Simulation summary

Within MACE-MPA-0+D3(BJ) (machine-learned potential), triclinic ordered Ge0.5Sn0.25Si0.25O2 in P1 ((1+1) SL) is found to have a cell volume per atom of 15.5 A^3/atom.

Within PET-OMAD-S+D3(BJ) (machine-learned potential), Ti2Pt2SiGe in P-4m2 (1 + 1 superlattice) is found to have an incompressibility of 182 GPa.

orthorhombic Hf2SnZrO8 in Cmmm ((2+2) SL) was studied in GGA-PBE, where its cell volume per atom equals 12.8 A^3/atom.

Within WC, Al2PAs in R3m is found to have an enthalpy of formation of -0.53 eV atom⁻¹.

Within r2SCAN+D3(BJ), a sheet of GaS (two layers, turned 180°, S over a hollow) is found to have an adhesion energy between the two layers of 0.257 J m-2.

hexagonal GaScCu2O4 in P-6m2 ((2+2) SL) was studied in GGA-PBEsol, where its cell volume per atom equals 11.7 A^3/atom.

Within PBE+D3(BJ), a sheet of Al2GeI2 (two layers, parallel, I over I) is found to have an a-axis length of 3.874 angstrom, a mean distance to the closest neighbouring atom of 2.741 angstrom, a vertical distance between the top and bottom atoms of 17.03 angstrom and a vertical separation of the two layer centers of 10.54 angstrom.

Within r²SCAN, tetragonal ordered Mo0.5W0.5O3 in P4mm ((1+1) SL) (remark: doubtful) is found to have an orientationally averaged effective hole mass (harmonic average) of 1.596 m_e.

orthorhombic VTiSiGe in Pmmm ((2+2) SL) was studied in r²SCAN, where its enthalpy of formation equals -0.35 eV atom⁻¹.

Within GW (G0W0 from PBE), LaBiTe2F2 in P3m1 (1 + 1 superlattice) (remark: doubtful: differences from other cells or methods may come from unequal k-meshes, smearings or other settings) is found to have a calculated E_g of 1.95 eV.

tetragonal NaInO in P4/mmm was studied in MACE-MPA-0 (machine-learned potential), where its enthalpy of formation equals -1.05 eV atom⁻¹.

A free-standing 2D crystal of PtSSe was studied in r²SCAN (remark: doubtful), where its E_vac − E_CBM equals 4.17 eV.

Within PBE+D3(BJ), a free-standing 2D crystal of ordered InSe0.5S0.5 (2L, θ = 180°, Se atop In) (remark: doubtful) is found to have an E_vac − E_CBM of 4.84 eV.

A free-standing 2D crystal of bismuth triselenide (2L, parallel orientation, Se eclipsing Se) was studied in PBE+D3, where its adhesion energy between the two layers equals 0.198 J m-2.

Within vdW-DF-cx, a free-standing 2D crystal of molybdenum(IV) telluride (2L, θ = 0°, Te-over-hollow registry) (remark: doubtful) is found to have an IP of 4.90 eV.

SrCa in P4/mmm (1 + 1 superlattice) was studied in GGA-PBEsol, where its calculated E_g equals 0.00 eV.

A free-standing 2D crystal of BiSbSe2Te (bilayer, parallel stacking, Se over Te) was studied in PBE+D3(BJ), where its IP equals 5.28 eV.

trigonal ordered In0.25Ga0.25Al0.5N in P3m1 ((1+1) SL) was studied in GW (G0W0 from PBE), where its calculated E_g equals 2.45 eV.

rhombohedral ordered Cd0.5Zn0.25Hg0.25S0.5Se0.5 in R3m ((1+1) SL) was studied in PET-OMAD-S (machine-learned potential), where its enthalpy of formation equals -0.52 eV atom⁻¹.

In2GaSb3 in I-4m2 was studied in GGA-PBE, where its enthalpy of formation equals -0.12 eV atom⁻¹.

In3GaTe2SeS in P3m1 (1 + 1 superlattice) was studied in r2SCAN+D3(BJ), where its crystal density equals 5.301 g/cm^3, its mean distance to the closest neighbouring atom equals 2.656 angstrom, its a-axis length equals 4.065 angstrom, its cell length c equals 17.08 angstrom, its average distance d_avg from Se to the 3 nearest atoms equals 2.564 angstrom and its average distance d_avg from S to the 3 nearest atoms equals 2.575 angstrom.

A sheet of Sb2SSeTe (two layers, turned 180°, Te over Sb) was studied in PBEsol+D3(BJ) (remark: doubtful), where its E_vac − E_CBM equals 5.43 eV.

rhombohedral ordered Hf0.5Zr0.5H2 in R-3m was studied in r²SCAN, where its a-axis length equals 3.291 angstrom, its cell length c equals 17.14 angstrom, its crystal density equals 8.480 g/cm^3, its mean distance to the closest neighbouring atom equals 2.045 angstrom and its average distance d_avg from Zr to the 8 nearest atoms equals 2.081 angstrom.

Within MACE-MPA-0 (machine-learned potential), hexagonal CeLaCl6 in P-6 is found to have a c44 of 25.63 GPa.